First-principles data

When NaHSe (P21/m) is calculated with GGA-PBEsol, the hole effective mass m<sub>h</sub>* harmonically averaged over directions is 0.566 mₑ, the isotropic shear modulus μ (Hill approximation) is 7.09 GPa, the E<sub>Hill</sub> is 19.04 GPa, the polycrystalline Poisson's ratio ν (Hill average) is 0.342 and the isotropic aggregate V<sub>P</sub> is 3.124 km s⁻¹.
We ran SevenNet-0+D3(BJ) (machine-learned potential) on Li<sub>2</sub>YO<sub>6</sub>I (No. 148) and found that its C<sub>44</sub> is 59.81 GPa, its polycrystalline Poisson's ratio ν (Hill average) is 0.285, its isotropic aggregate V<sub>P</sub> is 6.076 km s⁻¹, its transverse sound velocity v<sub>t</sub> of the polycrystalline aggregate is 3.334 km s⁻¹ and its Debye temperature Θ<sub>D</sub> from the average sound velocity is 487.4 K.
We ran r2SCAN+SOC on HfZrBi2S2 (Imm2) (remark: doubtful: it includes the strain energy of another functional's geometry) and found that its formation energy per atom is -0.89 eV per atom.
We ran DD-r2SCANH on LiF ((110) in-plane biaxial strain of -0.8%) and found that its computed E<sub>gap</sub> is 15.63 eV. Experiment gives unstrained LiF (Fm-3m) a band gap of 14.2 eV (bulk).
We ran GGA-PBEsol on Ge<sub>2</sub>Si<sub>3</sub>C<sub>2</sub> (No. 160) (pressure: 2 GPa) and found that its minimum optical phonon frequency ω<sub>min</sub> at the Γ point (imaginary modes negative) is 37.59 1/cm.
We ran GGA-PBEsol on InGa<sub>2</sub>P<sub>2</sub>As (No. 119) ((001) in-plane biaxial strain of +1.2%) and found that its computed E<sub>gap</sub> is 0.65 eV.
We ran HSE on Mg<sub>2</sub>ZnCdPt<sub>2</sub>O<sub>8</sub> (No. 44) and found that its computed E<sub>gap</sub> is 2.71 eV.
We ran r²SCAN on Mo<sub>2</sub>AlRh (No. 139) and found that its cell volume per atom is 14.7 Å³/atom.
We ran LDA on cubic BaFeO3 (Pm-3m) (-1.2% biaxial strain in the (111) plane) and found that its average DOS within approximately ±0.2 eV of the Fermi level is 0.248 states/eV per atom, its spin polarisation near the Fermi level is -30.00 %, its largest local spin magnetic moment μ<sub>spin</sub> is 2.652 μ_B, its strain energy is 4.600 meV atom⁻¹ and its mean biaxial stress (tension positive) is -5.088 GPa.
When Cd<sub>3</sub>SbBr<sub>2</sub>Cl (No. 6) is calculated with TASK, the conduction-band effective mass is 0.25 mₑ.
We ran HSE on Pd4Zn2CdSn (P4/mmm) and found that its average DOS within approximately ±0.2 eV of the Fermi level is 0.324 states/eV per atom.
We ran GGA-PBEsol on Ti<sub>6</sub>O (No. 162) ((11-20) in-plane biaxial strain of +1%) and found that its minimum optical phonon frequency ω<sub>min</sub> at the Γ point (imaginary modes negative) is 140.9 1/cm.
When TaTi<sub>3</sub>C<sub>2</sub> (No. 164) is calculated with optB88-vdW (remark: doubtful: it includes the strain energy of another functional's geometry), the ΔE<sub>mix</sub> vs. P-3m1 Ti<sub>2</sub>C and P-3m1 Ta<sub>2</sub>C is 3.803 meV atom⁻¹.
When GaInS<sub>2</sub> (No. 166) is calculated with HSE, the cell volume per atom is 21.0 Å³/atom.
We ran PBEsol+DMFT on PtNiAl<sub>2</sub> (No. 225) and found that its computed E<sub>gap</sub> is 0.00 eV.
When Ba<sub>2</sub>SnGe (No. 38) is calculated with r²SCAN, the maximum first-shell bond length around germanium is 2.824 Å.